Calculated properties

Cd₄BeSSe₄ (space group #44) / PET-OMAD-S (machine-learned potential) / lowest zone-center optical phonon frequency (negative if imaginary) 32.54 cm^-1 / average lattice thermal conductivity at 300 K 3.864 W/(m·K) / lattice thermal conductivity (κ_xx + κ_yy + κ_zz)/3 at 300 K with one isotope per element 3.929 W/(m·K)